{"formula": "ordered Ta1.5Nb0.5VN3", "sg": "No. 174", "xc": "GGA-PBEsol", "bulk modulus [GPa]": 303}
{"formula": "KAlS2", "sg": "C2/c", "xc": "r²SCAN+D3(BJ)", "remark": "doubtful: it includes the strain energy of another functional's geometry", "formation energy [eV/atom]": -1.56}